Computed values

## H⁻ production by DEA to gas-phase GaH(OH) with Ga(OH) as the neutral fragment
r²SCAN-D4//ωB97X-D3(BJ) results
remark: not checked against measurements
thermochemical threshold energy at 0 K: 0.53 eV

## the gas-phase dissociative electron attachment e⁻ + InH3(OMe2) → InH2(OMe2) + H⁻
r²SCAN-D4//ωB97X-D3(BJ) results
remark: not checked against measurements
thermochemical threshold energy at 0 K: 2.35 eV

## gas-phase dissociative ionization e⁻ + ZrEtCl → ZrEt⁺ (rearranged) + Cl + 2 e⁻
r²SCAN-D4//ωB97X-D3(BJ) results
remark: not checked against measurements; a ground state's spin is unsure
thermochemical threshold energy at 0 K: 11.18 eV

## gas-phase dissociative ionization e⁻ + AlH(NEt2) → Al(NEt2) + H⁺ + 2 e⁻
PBE0-D3(BJ)//ωB97X-D3(BJ) results
remark: not checked against measurements
thermochemical threshold energy at 0 K: 15.43 eV

## gas-phase electron-impact dissociative ionization InCl3(PH3) + e⁻ → Cl⁺ + InCl2(PH3) + 2e⁻
CCSD(T)//ωB97X-D3(BJ) results
remark: not checked against measurements
thermochemical threshold energy at 0 K: 16.84 eV

## the gas-phase dissociative electron attachment e⁻ + W(C2H4)(CO)4 → W(CO)4⁻ + C2H4
B2GP-PLYP-D3(BJ)//ωB97X-D3(BJ) results
remark: not checked against measurements
thermochemical threshold energy at 0 K: -0.19 eV

## the gas-phase dissociative electron attachment e⁻ + CF3CH2OH → CF3⁻ + CH2OH, parent molecule: 2,2,2-trifluoroethanol
CCSD(T)//ωB97X-D3(BJ) results
remark: not checked against measurements
thermochemical threshold energy at 0 K: 2.35 eV

## ion-pair production in the gas phase (e + MoOFCl → MoOCl⁺ + F⁻ + e)
ωB97M-V//ωB97X-D3(BJ) results
remark: not checked against measurements
thermochemical threshold energy at 0 K: 10.57 eV

## the gas-phase ion-pair formation e⁻ + WO2Br → WOBr⁺ + O⁻ + e⁻
ωB97M-V//ωB97X-D3(BJ) results
remark: not checked against measurements
thermochemical threshold energy at 0 K: 13.93 eV

## gas-phase dissociative ionization e⁻ + BBr3(py) → BBr3⁺ + pyridine + 2 e⁻, py: pyridine
B2GP-PLYP-D3(BJ)//ωB97X-D3(BJ) results
remark: not checked against measurements
thermochemical threshold energy at 0 K: 11.60 eV

## gas-phase dissociative electron attachment e⁻ + BH2(OSiMe3) → BH(OSiMe3) + H⁻
r²SCAN-D4//ωB97X-D3(BJ) results
remark: not checked against measurements
thermochemical threshold energy at 0 K: 3.45 eV

## the gas-phase dissociative ionization e⁻ + Fe(CO)2(NO) → Fe(CO)2 + NO⁺ + 2 e⁻
ωB97M-V//ωB97X-D3(BJ) results
remark: not checked against measurements; the double hybrid and the other functionals disagree; spin-contaminated
thermochemical threshold energy at 0 K: 11.28 eV

## gas-phase dissociative ionization e⁻ + ScEtCl2 → ScCl2 + C2H5⁺ + 2 e⁻
PBE0-D3(BJ)//ωB97X-D3(BJ) results
remark: not checked against measurements
thermochemical threshold energy at 0 K: 11.06 eV

## gas-phase dissociative ionization e⁻ + InMe(OMe)2 → InMe(OMe)⁺ + OCH3 + 2 e⁻
PBE0-D3(BJ)//ωB97X-D3(BJ) results
remark: not checked against measurements
thermochemical threshold energy at 0 K: 9.44 eV

## gas-phase ion-pair formation e⁻ + S2 → S⁺ + S⁻ + e⁻, parent molecule: disulfur
PBE0-D3(BJ)//ωB97X-D3(BJ) results
remark: not checked against measurements
thermochemical threshold energy at 0 K: 12.92 eV

## dissociative electron capture by gaseous TaCl3Br to give TaCl3⁻ and atomic bromine
PBE0-D3(BJ)//ωB97X-D3(BJ) results
remark: not checked against measurements; a ground state's spin is unsure
thermochemical threshold energy at 0 K: 2.35 eV

## the gas-phase dissociative ionization e⁻ + BS → B⁺ + S + 2 e⁻
ωB97M-V//ωB97X-D3(BJ) results
remark: not checked against measurements
thermochemical threshold energy at 0 K: 13.98 eV

## dissociative electron capture by gaseous BCl2I to give BClI⁻ and atomic chlorine
PBE0-D3(BJ)//ωB97X-D3(BJ) results
remark: not checked against measurements
thermochemical threshold energy at 0 K: 3.44 eV

## electron-attachment-induced NH2 loss from gas-phase In(NH2)3 giving In(NH2)2⁻
r²SCAN-D4//ωB97X-D3(BJ) results
remark: not checked against measurements
thermochemical threshold energy at 0 K: 1.05 eV

## the gas-phase dissociative ionization e⁻ + GeF2Cl → GeFCl + F⁺ + 2 e⁻
CCSD(T)//ωB97X-D3(BJ) results
remark: not checked against measurements
thermochemical threshold energy at 0 K: 20.37 eV

## O⁻ production by DEA to gas-phase SOI2 with SI2 as the neutral fragment
CCSD(T)//ωB97X-D3(BJ) results
remark: not checked against measurements
thermochemical threshold energy at 0 K: 2.38 eV

## gas-phase ion-pair formation e⁻ + MgH(OMe) → Mg(OMe)⁺ + H⁻ + e⁻
B2GP-PLYP-D3(BJ)//ωB97X-D3(BJ) results
remark: not checked against measurements
thermochemical threshold energy at 0 K: 9.74 eV

## H⁻ production by DEA to gas-phase SbH2I with SbHI as the neutral fragment
CCSD(T)//ωB97X-D3(BJ) results
remark: not checked against measurements
thermochemical threshold energy at 0 K: 1.94 eV

## the gas-phase dissociative ionization e⁻ + GaH2(SMe) → GaH2⁺ + SMe + 2 e⁻
ωB97M-V//ωB97X-D3(BJ) results
remark: not checked against measurements
thermochemical threshold energy at 0 K: 10.48 eV

## dissociative electron capture by gaseous AlCl2(NCO) to give AlCl(NCO)⁻ and atomic chlorine
PBE0-D3(BJ)//ωB97X-D3(BJ) results
remark: not checked against measurements
thermochemical threshold energy at 0 K: 2.65 eV

## ionizing electron–RuF2(CO) collision producing RuF2 + CO⁺ + 2e in the gas phase
r²SCAN-D4//ωB97X-D3(BJ) results
remark: not checked against measurements
thermochemical threshold energy at 0 K: 15.32 eV

## gas-phase dissociative electron attachment e⁻ + ZrCl(OMe) → ZrCl + OCH3⁻
ωB97M-V//ωB97X-D3(BJ) results
remark: not checked against measurements; a ground state's spin is unsure
thermochemical threshold energy at 0 K: 3.71 eV

## gas-phase electron-impact dissociative ionization BF(NH2) + e⁻ → F⁺ + B(NH2) + 2e⁻
r²SCAN-D4//ωB97X-D3(BJ) results
remark: not checked against measurements
thermochemical threshold energy at 0 K: 23.46 eV

## gas-phase dissociative ionization e⁻ + La(OMe)2 → La(OMe)⁺ + OCH3 + 2 e⁻
CCSD(T)//ωB97X-D3(BJ) results
remark: not checked against measurements
thermochemical threshold energy at 0 K: 10.03 eV

## the gas-phase ion-pair formation e⁻ + SeH(iPr) → Se(iPr)⁺ + H⁻ + e⁻
PBE0-D3(BJ)//ωB97X-D3(BJ) results
remark: not checked against measurements
thermochemical threshold energy at 0 K: 11.01 eV

## the gas-phase dissociative ionization e⁻ + YH(OEt)2 → Y(OEt)2⁺ + H + 2 e⁻
PBE0-D3(BJ)//ωB97X-D3(BJ) results
remark: not checked against measurements
thermochemical threshold energy at 0 K: 8.13 eV

## gas-phase ion-pair formation e⁻ + ZrCpBr3 → ZrCpBr2⁺ + Br⁻ + e⁻
PBE0-D3(BJ)//ωB97X-D3(BJ) results
remark: not checked against measurements
thermochemical threshold energy at 0 K: 7.58 eV